Calculated properties

In$_4$AlSb$_5$ (space group R3m, No. 160) was studied in r2SCANh, where its calculated E$_g$ (direct) equals 0.783 eV.
1T-hafnium disulphide (space group P$\bar{3}$m1, No. 164) was studied in DD-r2SCANH, where its calculated E$_g$ (direct) equals 3.030 eV.
Li$_4$CuNBrCl (space group Imm2, No. 44) (-1% equibiaxial strain in (010)) was studied in evGW@r2SCAN, where its calculated E$_g$ (direct) equals 2.624 eV.
Within HSE06 hybrid DFT, Cu4Zr2Se3S3 (space group Cm) (-4.5% biaxial strain in the (001) plane) is found to have a calculated E$_g$ (direct) of 1.012 eV.
Ga$_2$NP (space group Pmc2$_1$, No. 26) (lattice parameters set to Al$_2$NP values) was studied in DFT-LDA, where its calculated E$_g$ (direct) equals 0.387 eV.
Within AM05, InGa$_3$Al$_4$As$_8$ (space group R3m, No. 160) (lattice parameters set to InGa$_3$Al$_4$P$_8$ values) is found to have a calculated E$_g$ (direct) of 0.992 eV.
HgZn$_3$S$_4$ (space group Cm, No. 8) (pressurized to 0.5 GPa) was studied in r2SCANh, where its calculated E$_g$ (direct) equals 2.236 eV.
Within HSE06 hybrid DFT, GeS2 (space group P3121) (+1.5% biaxial strain in the (0001) plane) is found to have a calculated E$_g$ (direct) of 3.021 eV, a ΔE vs. the undeformed cell of 1.897 meV/atom and an average of the two in-plane principal stresses (tension taken as positive) of 0.830 GPa.